First-principles data

Calculations on antisite Te on the Zn sublattice in ordered Cd0.5Zn0.5Te (Cm) (2a site (0.49, 0, 0.49), most favorable growth conditions for the defect) with r2SCAN+rVV10 with HSE06 band edges yield a formation energy with the Fermi level at midgap of 1.31 eV.